formula  space group  case  functional  result
FeCo2  P-3m1  (0001) surface, 18.5 Å film  LDA  DOS near EF (about ±0.2 eV) 1.245 states/eV per atom; spin polarisation near the Fermi level -67.47 %; largest on-site spin moment 2.433 μB
rocksalt lanthanum monotelluride  Fm3̄m, cubic  (001) facet, 9.7-Å-thick slab  LDA  DOS near EF (about ±0.2 eV) 0.644 states/eV per atom
NbGeSb  P4/nmm  (100) surface, 5.5 Å film  PBEsol  DOS near EF (about ±0.2 eV) 0.930 states/eV per atom
MoP (molybdenum monophosphide)  P6̄m2, hexagonal  -  r2SCAN  DOS near EF (about ±0.2 eV) 0.360 states/eV per atom; average band velocity magnitude at EF 6.565 10⁵ m/s